HSE06 hybrid DFT run on Mg2PbCl6 (magnesium lead chloride) [P-31m] finished: volume = 25.4 Å³ per atom
r2SCAN meta-GGA run on TiFeAs (titanium iron arsenide) [P-62m] (remark: doubtful: a missing or small moment may come from starting with too little spin, or none) finished: formation energy = -0.56 eV per atom